Simulation summary

crystal; space group; system; functional; remark; result
amorphous In-Ga-Zn oxide (In:Ga:Zn = 4:1:1); -; "In atom (neighbours O at 2.05, 2.11, 2.15, 2.23, 2.30 and 2.62 Å; nearest metal Ga at 3.18 Å; 4.9 Å from the defect) at an O vacancy (charge +1; the missing O was bonded to 3 In and 1 Zn; nearest metals In at 2.2 Å, In at 2.3 Å, Zn at 2.6 Å, In at 2.6 Å and Ga at 3.3 Å)"; r2SCAN; "not checked against measurements; a learned potential made the glass; it may ionize in a larger cell; this method's Ga and In couplings were 30 to 70% too small in two measured radicals; the isotropic part lacks core polarization; this form is never the stable one in HSE06"; "¹¹⁵In isotropic hyperfine coupling constant 118 MHz; smallest-magnitude eigenvalue of the In-115 hyperfine matrix 117 MHz; ¹¹⁵In hyperfine coupling tensor principal component (intermediate in magnitude) 117 MHz; largest-magnitude principal value of the ¹¹⁵In hyperfine tensor 121 MHz"
Si0.5Ge0.5(100)-(2×1) surface, each dimer atom capped by one F; -; "etch step F2(g) → F (on a further Ge) + F (on its neighbour Ge and a further Ge), with the surface's Ge-Ge parted (the first reaction of F2 near the Si-Ge back bond of (*Ge)2SiF2; once the site has reacted with 1 F2), at a site where one Ge atom starts bonded to Si at 2.37, Ge at 2.43, Ge at 2.44, Ge at 2.44 Å, 1.22 nm² cell"; RPBE//r²SCAN+rVV10; "r2SCAN+rVV10 missed its lab check on barriers; another bond may react more easily; one random arrangement of the alloy"; "ΔE‡ relative to the adsorbed state 0.10 eV; E_TS − E_separated reactants 0.28 eV; E_b,rev 4.07 eV; overall activation barrier (maximum energy increase from any state to a subsequent one) 0.28 eV"
rutile-type TiO2 with 1 Hf substituted for Ti per 8 formula units; -; coherent (110) epilayer on MoO2 substrate, SG Cm; r²SCAN+rVV10; "not checked against measurements; for one orientation of the dopants"; "effective coordination number (ECoN) of Hf 5.9; max. Hf displacement from ideal site 0.08 Å; max. O displacement from ideal site 0.13 Å"
amorphous indium gallium zinc oxide with an atomic ratio of In:Ga:Zn = 1:1:4; -; O atom (bonded to 4 Zn at 1.97 to 2.07 Å), undefected host, quenched structure no. 3; LAK on r²SCAN geometries; "such values missed their lab check; a learned potential made the glass; the sign means little, as η is near 1"; C_Q(¹⁷O) -3.14 MHz
clean TiN (100) facet; -; "MoOCl4 adsorbed on a full inhibitor layer of butanethiol (bound by BuSH → C4H9S* + ½ H2; 5.6 per nm²), cell footprint 1.78 nm²"; transition-state theory on rev-vdW-DF2//r²SCAN+rVV10; "not checked against measurements; its electronic state is in doubt; the adsorbed precursor is ionized, so this holds only at about one per cell; the reference layer relaxed to a lower form; with estimated vibrations"; "E_a(molecular desorption, 400 °C) in the Arrhenius rate law 0.83 eV; 250 °C rate constant for desorption as the intact molecule, as log10(k/s⁻¹) 8.6; 400 °C rate constant for desorption as the intact molecule, as log10(k/s⁻¹) 10.4; 550 °C rate constant for desorption as the intact molecule, as log10(k/s⁻¹) 11.5"
a-Si:H supercell of composition H12Si108 (hydrogen atomic fraction 10%); -; reaction Si-Si + H2O → Si-OH + H-Si of one molecule with one Si-Si bond, scission of a representative 2.35 Å Si–Si bond, attacked end attached to 4 Si, leaving end to 4 Si at 98°, 100° and 102° relative to the scissile bond; r²SCAN+rVV10; "this method missed its lab check on reaction energies; a learned potential made the glass; some cells of the glass have a lower form"; reaction energy relative to the gas-phase molecule and the pristine glass (negative = exothermic) 0.60 eV
a-HfO2 with a surface OH coverage of 6.7 per nm²; -; "reaction O-H* + HfCp(NMe2)3 → O-Hf(C5H5)(NMe2)2* + HNMe2 (HfCp(NMe2)3 = (cyclopentadienyl)tris(dimethylamido)hafnium) at a full inhibitor layer of methanesulfonic acid (bound by MeSO3H + OH* → CH3SO3* + H2O; 4.2 per nm²), cell footprint 1.19 nm²"; HSE06-D3(BJ)//r²SCAN+rVV10; "not checked against measurements; a higher saddle may lie on the way; an unconfirmed saddle; one patch of a glass that a learned potential made"; "energy of the transition state with respect to the separated reactants 1.91 eV; ΔE‡ (from the adsorbed state) 2.78 eV; E_TS(inhibited) − E_TS(uninhibited), each at its best site 3.66 eV"
CoSi2; Fm-3m, cubic; unsupported (111) film with a thickness of 0.31 nm, made, 3 atomic planes, Si termination top and bottom, bulk-truncated d_12(Si–Co) = 0.77 Å, 300 K, I ∥ [1-21]; PBEsol on rescaled r²SCAN geometries; not checked against measurements; "ballistic conductance normalised to width 4.40 G₀/nm; ballistic conductance per unit cross-sectional area 1.11 ×10¹⁵ S/m²; ratio of ballistic conductance per cross-sectional area to that of the bulk 1.36; fraction of bulk conductivity at the same constant scattering time 1.49"